Computed values

compound & symmetry & functional & average QTAIM atomic volume of La [Å^3] & average QTAIM atomic volume of Zn [Å^3] & average QTAIM atomic volume of Al [Å^3] \\
\hline
LaZn7Al5 & #44 & r2SCAN meta-GGA & 22.1 & 18.0 & 14.2 \\